crystal & system & functional & remark & formation energy (charge 0) [eV] & formation energy (charge -1) [eV] & formation energy (charge -2) [eV] \\
\hline
interstitial O near the interface of SiO2 on 4H-SiC(11-20) & 1.4 Å into the 4H-SiC from interface 1, bonded to 2 Si at charge +2, bonded to 3 Si at charge -2, Fermi level at the VBM of 4H-SiC, against O2 molecules & DFT-r2SCAN & one site in one model; includes a wider rearrangement of the stack; the defect moves or rebonds away from this site; not checked against measurements & -1.16 & 2.04 & 5.00 \\